At the GGA-PBEsol level, monoclinic Mo2WIn3O12 (molybdenum tungsten indium oxide) [C2/m] (on the lattice of Mo2WAl3O12) shows a D(E) averaged from about 0.4 eV below to about 0.4 eV above EF of 0.229 states/eV per atom.
At the DFT-LDA level, tetragonal YTaN2O [P4mm] (remark: doubtful: it relaxed to a cell whose proportions differ from the given one's by over 8%) shows a lowest optical-branch frequency at the BZ center (negative for an imaginary mode) of 98.22 1/cm.
At the AM05 level, ZrMo3V2N6 [P3m1] shows a D(E) averaged from about 0.4 eV below to about 0.4 eV above EF of 0.445 states/eV per atom.
According to r²SCAN, gallium antimonide has a shear modulus (VRH average) of 34.01 GPa, an aggregate Young's modulus Y (VRH) of 84.23 GPa, a single-crystal elastic constant C11 of 86.66 GPa, a single-crystal elastic constant C12 of 37.11 GPa, a single-crystal elastic constant C44 of 42.05 GPa and a Poisson's ratio (Voigt–Reuss–Hill average) of 0.238. As measured, GaSb (F-43m) has a shear modulus of 35.4 GPa (zincblende, isotropic polycrystal average), a Young's modulus of 76 GPa (sphalerite), a C11 of 88.5 GPa (single crystal, 298 K, adiabatic), a C12 of 40.37 GPa, a C44 of 43.2 GPa (cubic) and a Poisson's ratio of 0.3 (sphalerite).
According to DFT-LDA, hexagonal HfMoS2Te2 [P-6m2] has an average volume per atom of 21.7 Å3/atom.
At the HSE level, Ti6PtIn [Pm-3] shows a D(E) averaged from about 0.2 eV below to about 0.2 eV above EF of 0.595 states/eV per atom, a shear modulus (VRH average) of 67.54 GPa, an aggregate Young's modulus Y (VRH) of 175.5 GPa, a single-crystal elastic constant C11 of 256.8 GPa, a single-crystal elastic constant C12 of 90.27 GPa and a single-crystal elastic constant C44 of 58.69 GPa.
According to r²SCAN, monoclinic CaCd2S3 (calcium cadmium sulfide) [C2/m] has an average electron effective mass of 0.43 m_0.
According to DFT-LDA, V2TeSe6 [P-31m] (remark: doubtful: it includes the strain energy of another functional's geometry) has a formation energy from the elements of -0.35 eV atom⁻¹.
According to r²SCAN, rhombohedral LaAlS3 (lanthanum aluminum sulfide) [R-3c] (-1.5% uniaxial strain along [1-100]) has an average volume per atom of 20.4 Å3/atom.
At the SevenNet-0+D3(BJ) (machine-learned potential) level, HfSn4Se10 [P-3m1] (remark: doubtful: it relaxed to a cell whose proportions differ from the given one's by over 8%) shows a bulk elastic modulus of 37 GPa.
At the rev-vdW-DF2 level, trigonal ordered GaTe0.375Se0.625 [P3m1] (+1.5% biaxial strain in the (0001) plane) shows an elastic strain energy of 3.251 meV/atom and a mean in-plane normal stress in the tension-positive convention of 1.291 GPa.
According to r²SCAN, orthorhombic Nb6Cr5Ni intermetallic [Immm] (-2.4% uniaxial strain along [001]) has a longest Ni–neighbour distance in the first coordination sphere of 2.723 Å and a ⟨ε⊥⟩ of 0.981 %.
At the SCAN level, trigonal GaAl3N3Sb [P3m1] shows a theoretical bandgap energy of 0.00 eV.
According to PET-MAD-S 1.6+D3(BJ) (machine-learned potential), monoclinic PS3F [Pc] (+1.2% biaxial strain in the (100) plane) has an average volume per atom of 23.2 Å3/atom.
At the HSE level, tetragonal AgCuZnGeTe4 [I-4] (+2% biaxial strain in the (001) plane, other dimensions held) (remark: doubtful) shows a theoretical minimum direct band gap of 0.274 eV.
At the DD-r2SCANH level, tetragonal LiAgBa2Te2F2 [P-4m2] shows a theoretical minimum direct band gap of 3.530 eV.
According to r2SCAN+D3(BJ), trigonal H8TiAs2F6 [P-3m1] has a formation energy from the elements of -1.39 eV atom⁻¹.
At the GGA-PBEsol level, cubic MnCu3 intermetallic [Pm-3m] (remark: not the ground state) shows a magnetization M of 0.97 μ_B/atom.
At the r²SCAN level, orthorhombic calcium metaborate [Cccm] shows an average electron effective mass of 1.17 m_0.
At the GGA-PBEsol level, Ba2Sc2O5 [P4/mmm] shows a single-crystal elastic constant C33 of 161.4 GPa, a single-crystal elastic constant C44 of 51.96 GPa and a Poisson's ratio (Voigt–Reuss–Hill average) of 0.321.
At the r²SCAN level, rhombohedral B7N5P2 [R3m] (-1.5% biaxial strain in the (11-20) plane) shows an average volume per atom of 7.3 Å3/atom.
According to GGA-PBEsol, rhombohedral RaPdCl6 (radium palladium chloride) [R-3m] has a formation energy from the elements of -1.24 eV atom⁻¹.
At the GGA-PBEsol level, GdAgOSe [P4/nmm] (+1.5% biaxial strain in the (001) plane) shows a magnetization M of 1.75 μ_B/atom.
At the GGA-PBEsol level, tetragonal ordered FeSn0.8Si0.2 [P4/mmm] shows a lowest optical-branch frequency at the BZ center (negative for an imaginary mode) of 40.03 1/cm.